First-principles data

| compound | symmetry | system | method | remark | result |
|---|---|---|---|---|---|
| sapphire (Al2O3) | - | oxygen-site tellurium, spin magnetic moments of 1 and 0 μB in charge states +1 and 0, respectively | hybrid DFT (HSE06) | such values missed their lab check | emission FWHM at 0 K for electron capture in charge state +1 0.66 eV; full width at half maximum of the emission band at 0 K for hole capture at charge 0 0.62 eV |
| S vacancy near the interface of amorphous SiO2 on single-layer MoS2 | - | interface 1, 1.5 Å into the single-layer MoS2, bonded to 3 Mo | HISS | one site in one model; a nearby site is lower; a lower state of another sort isn't counted; includes a wider rearrangement of the stack; not converged with the cell's size; a broken-symmetry spin state; the same calculation in HSE06 missed its lab check | effective Hubbard correlation energy U of the defect at charge -1 0.91 eV |
| atomic N adsorbed on Ru(0001) precovered with 1.3 cod per nm² | - | 1.59 nm² cell, cod: 1,5-cyclooctadiene | optB88-vdW//rev-vdW-DF2 | the same calculation in rev-vdW-DF2 missed its lab check on clean surfaces; the clean surface's cell may differ in width | change in adsorption energy relative to the clean surface (positive = weaker binding) -0.08 eV |
| tin interstitial in amorphous W64B20N16 | - | relaxed from the largest voids, site-averaged | PBEsol on r²SCAN geometries | the same calculation in r2SCAN missed its lab check; a learned potential made the glass; an estimate, as the glass settled further at some sites; a lower path may be missing; other atoms move most in some hops; single hops understate the barrier to diffusion | solution energy at the saddle point of the lowest-barrier hop, relative to bulk Sn 5.14 eV |
| Ga-Zn-O in the amorphous phase (Ga:Zn at. ratio 1:5) | - | O atom (bonded to 1 Ga and 3 Zn; to 1 Ga and 2 Zn without the defect; 3.00 Å from the defect) at an O vacancy holding one H (charge +1; as H on metal; the missing O was bonded to 4 Zn; nearest metals Zn at 1.8 Å, Zn at 1.9 Å, Zn at 2.6 Å, Zn at 2.7 Å and Zn at 3.1 Å) | LAK on r²SCAN geometries | such values missed their lab check; a learned potential made the glass | C_Q(¹⁷O) 2.47 MHz |
| amorphous 5:1:6 indium-gallium-zinc oxide | - | Zn atom (neighbours O at 1.94, 1.98 and 2.03 Å; H at 1.74 Å; nearest metal Zn at 3.01 Å; 1.74 Å from the defect) at an O vacancy holding one H (charge +1; as H on metal; the missing O was bonded to 4 Zn; nearest metals Zn at 1.9 Å, Zn at 1.9 Å, Zn at 1.9 Å, Zn at 2.2 Å and Ga at 3.4 Å) | LAK ΔSCF on r²SCAN geometries | not checked against measurements; a learned potential made the glass; without the cell's charged background, about 0.2 eV higher per unit of positive charge | ΔEB(Zn 2p) with respect to the pristine-film Zn average 0.28 eV |
| second intermediate in the aqueous cleavage of the Ge-O bond of Ge(OH)2F-OSiH3 (a cluster model of SiGe's oxide) by OH⁻ | - | 3 further explicit waters, etchant at 1 mol/L, associative path; at this point: adduct | B3LYP-D4/C-PCM | - | Ge–O distance to the leaving group 1.793 angstrom |
| cubic Au-Al compound AuAl2 | Fm-3m | unsupported (100) film with a thickness of 0.5 nm, made, 3 atomic layers, Al-terminated on both sides, T = 300 K, transport along [001] | PBEsol + non-self-consistent spin-orbit coupling on rescaled r²SCAN geometries | not checked against measurements | width-normalised Sharvin conductance GSh/W 6.14 G₀/nm; ballistic conductance per unit cross-sectional area 0.952 ×10¹⁵ S/m²; Sharvin conductance per unit area relative to the bulk value 1.44; bulk-normalized conductivity (CRTA, same τ as bulk) 1.18 |